DFT results

Crystal & Method & Twist of the spin spiral, by the generalised Bloch theorem [° per nm] \\
\hline
pyrochlore Mn$_2$Sc$_2$O$_7$ & LDA+U & 0 \\